Simulation summary

Task: estimate the PBE0-D3(BJ) on r2SCAN+rVV10 geometries result for one HCl molecule in densified non-crystalline SiO2 (lowest-energy site in one cell, centered 2.73 Å from the nearest atom of the pristine glass, shortest contact H–O 1.70 Å) (remark: not checked against measurements; the glass is a bond-switching model; for the intact gas, which may also react with the glass).
Answer: solution energy E_sol (gas-phase reference, negative = bound) -0.03 eV

Q: What does optB88-vdW//r2SCAN+rVV10 give for the reaction AlMe3 → AlMe2* + Me* (AlMe3 = trimethylaluminium) at a full inhibitor layer of butanethiol (bound by BuSH → C4H9S* + ½ H2; 5.7 per nm²) on clean Ru(0001) (lateral cell area: 1.57 nm²) (remark: not checked against measurements; the inhibitors move aside, over an unknown barrier)?
A: The final-state energy with products adsorbed, relative to reactants at infinite separation is 0.46 eV.

Task: estimate the HSE06 ΔSCF on r2SCAN geometries result for a Ga atom (neighbours O at 1.82, 1.83 and 1.85 Å; H at 1.63 Å; nearest metal Ga at 3.23 Å; 1.63 Å from the defect) at an O vacancy holding one H (charge +1; as H on metal; the missing O was bonded to 3 In and 1 Ga; nearest metals Ga at 1.7 Å, In at 2.2 Å, In at 2.5 Å, Ga at 3.3 Å and In at 3.4 Å) in In-Ga-O in the amorphous phase (In:Ga at. ratio 3:1) (remark: not checked against measurements; a learned potential made the glass; without the cell's charged background, about 0.2 eV higher per unit of positive charge).
Answer: Ga 2p core-level shift (CLS) from the mean Ga binding energy in the pristine film 0.39 eV

Task: estimate the r2SCAN-D4/SMD//B3LYP-D4 result for Si–N bond cleavage in Si(OH)3-N(SiH3)2 (a silicon nitride cluster model) by OH⁻ with N(CH3)4⁺ in aqueous solution (extra explicit H2O: 3, etchant: 1 mol/L, preassociated, mechanism: associative) (remark: this method missed its lab check; the change with temperature is unreliable; ωB97M-V's Si-N barriers are far below those from measured etch rates).
Answer: log₁₀(k_TST/s⁻¹) per bond (80 °C, [preassociated etchant] = 1 M) 2.8

Q: What does rev-vdW-DF2 give for Al(Me-amd)Cl adsorbed on Al/Sc-terminated Al3Sc(111) (Me-amd: N,N'-dimethylacetamidinate)?
A: The q_ads (Bader) is -0.25 e, the adsorption-induced work function change at a coverage of one adsorbate per 1.16 nm² is -0.80 eV and the highest harmonic vibrational frequency of the adsorbate is 3054 cm^-1.

Task: estimate the CCSD(T)//ωB97X-D3(BJ) result for the dissociative (e,2e) ionization of gas-phase IrH(CO) to CO⁺ and neutral IrH (remark: not checked against measurements; includes a large, rough spin-orbit shift).
Answer: Eth (thermochemical, 0 K) 16.45 eV

Q: What does r2SCAN give for an H atom (of a hydroxyl; nearest O at 0.980 and 1.79 Å; its O has In at 2.13 Å (which has 5 O), In at 2.37 Å (5 O), In at 2.45 Å (6 O)) at interstitial H (charge -1; as a hydroxyl; nearest metals In at 2.4 Å, Zn at 2.5 Å, In at 2.5 Å, In at 2.8 Å and In at 2.9 Å) in amorphous In-Ga-Zn oxide (In:Ga:Zn = 4:1:1) (remark: such values missed their lab check, which had only other elements; a learned potential made the glass; metals trap two of the electrons, and in HSE06 such forms are almost never as stable as charge +1; includes a lasting rearrangement of the glass)?
A: The C_Q(²H) is 0.247 MHz and the η (EFG) is 0.06.

Task: estimate the r2SCAN+rVV10 result for the reaction 1/2 Br2(g) → Br(surface) on initially bare NiSi(010), in the setting Pnma, whose b is the shortest axis, after adsorbing 0.9 Br per nm² (1.13 nm² cell) (remark: not checked against measurements; the starting surface has a lower form).
Answer: coverage-averaged reaction energy, 0 → this coverage -2.24 eV